Q: What does r²SCAN give for kesterite Cu₂ZnGeS₄?
A: The volume is 19 Å³ per atom.

Task: estimate the DD-r2SCANH result for Be₃Sc₂F₁₂ (P2₁3).
Answer: excess of the least direct gap over the band gap by DD-r2SCANH 0.00 eV

Q: What does r2SCAN+rVV10 give for Ca₃Mn₂Ag₂Bi₄ (C2)?
A: The formation energy is -0.5 eV per atom.

Q: What does r²SCAN give for MnAu₃ (P6₃/mmc)?
A: The volume is 17 Å³ per atom.

Q: What does GGA-PBE give for NiMn2Cl6 (P-31m)?
A: The formation energy is -1.0 eV per atom.

Task: estimate the r²SCAN result for FeCoIrAl (F-43m).
Answer: volume 13 Å³ per atom

Task: estimate the GGA-PBE result for Cs₆PtI₂ (Fm3̄m).
Answer: density 3.48 g/cm³, energy above competing phases 105 meV/atom, cohesive energy 1.99 eV/atom and states at Fermi level 0.16 per eV per atom

Q: What does r²SCAN give for Sc₂OsCl₂ (P3̄m1)?
A: The largest atomic moment is 0.20 μB, the magnetisation is 0.09 T, the size of the spin polarisation at Fermi level is 40 % and the lead of parallel spins over the best other order is 0.0 meV per magnetic atom.